When a Sn atom (bonded to 4 N, and to 2 Cu of the surface) of intact adsorbed Sn(NMe2)4 on clean Cu(111) surface (coverage 0.67 per nm²) is calculated with RPBE ΔSCF on r2SCAN+rVV10 geometries (remark: not checked against measurements; partly dissociated, with a bond stretched by over 18%; at best metastable, as a reacted form is lower), the core-level Sn 3d5/2 binding-energy shift (relative to Sn bonded to 4 N in gaseous Sn(NMe2)4, after adding the adsorbate-free surface's work function) is -1.66 eV.
We ran DD-RSH-CAM on Ag incorporated on the Zn sublattice (Ag_Zn) in ordered Mg0.5Zn0.5Se (P-4m2, no. 115) (an ordered alloy) (remark: a lower state may be missing; a further charge may be stable; this method missed its lab check) and found that its lowest stable charge is -1 e.
We ran r2SCAN ΔSCF on r2SCAN+rVV10 geometries on a Si atom (bonded to 4 H, and to 3 Ru of the surface) of intact adsorbed SiH3 on Ru(0001) slab with H adatoms in threefold fcc sites at full monolayer coverage (coverage 0.99 per nm²) (remark: not checked against measurements; a bond of the surface opens) and found that its core-level Si 2p3/2 binding-energy shift (relative to Si bonded to 4 H in gaseous SiH4, after adding the adsorbate-free surface's work function) is -2.12 eV, its initial-state part of the Si 2p3/2 shift (relative to Si bonded to 4 H in gaseous SiH4, after adding the adsorbate-free surface's work function) is 1.26 eV and its final-state (screening) part of the Si 2p3/2 shift (relative to Si bonded to 4 H in gaseous SiH4, after adding the adsorbate-free surface's work function) is -3.38 eV.
We ran RPBE//rev-vdW-DF2 on the Co(CH2CHCH2)(CO)3 + H2O2 reaction Co(CH2CHCH2)(CO)3(g) + 3 H2O2(g) → Co(s) + 3 CO2(g) + 3 CO(g) + 11/2 H2(g) (remark: this method missed its lab check, putting depositions too far uphill) and found that its electronic reaction energy is -5.88 eV, its reaction free energy with each gas at 1 bar (200 °C) is -11.47 eV, its reaction free energy with each gas at 1 bar (300 °C) is -12.38 eV and its reaction free energy with each gas at 1 bar (400 °C) is -13.30 eV.
We ran PBE0-D3(BJ)//ωB97X-D3(BJ) on the gas-phase dissociation YPhCl2 → YPhCl + Cl (remark: not checked against measurements) and found that its bond dissociation energy at 0 K is 5.29 eV.
We ran DFT-r2SCAN on an O atom (bonded to 3 In and 1 Zn; to 3 In without the defect; 3.62 Å from the defect) at an O vacancy holding two H (charge +2; as one H on metal and a hydroxyl; the missing O was bonded to 2 In and 2 Zn; nearest metals In at 2.1 Å, In at 2.2 Å, Zn at 2.6 Å, Zn at 3.1 Å and Zn at 3.2 Å) in amorphous In-Ga-Zn oxide (In:Ga:Zn = 2:1:3) (remark: not checked against measurements; a learned potential made the glass; without the cell's charged background, about 0.2 eV higher per unit of positive charge; with the core hole its sign may differ) and found that its initial-state O 1s binding-energy shift (relative to its element's mean in the defect-free film) is 0.25 eV and its initial-state O 1s binding-energy shift (relative to the same atom without the defect) is 0.77 eV.
We ran rev-vdW-DF2 on the reaction SiH3N(CH3)2* → N(CH3)2* + SiH3* on Co/Si-terminated CoSi(100) precovered with 1.9 (Cp) per nm² (1.56 nm² cell) and found that its N-Si distance in the transition state (breaking bond) is 2.83 Å, its magnitude of the transition state's imaginary frequency (rigid slab) is 224 cm-1, its net Bader charge on the adsorbate in the transition state is -0.57 e and its zero-point correction to the forward barrier is -0.07 eV.
When layered hexagonal (held flat) AlN with Ca on 8.33% of the cation sites and Ti on 8.33% of the cation sites (clamped to the wurtzite phase's (0001) plane at -1% biaxial strain, one quasi-random Al40Ca4Ti4N48 cell) is calculated with HSE06 on r2SCAN+rVV10 geometries (remark: not checked against measurements), the highest filled level relative to the wurtzite film's (aligned at the anions) is 0.88 eV and the lowest empty level relative to the wurtzite film's (aligned at the anions) is 0.11 eV.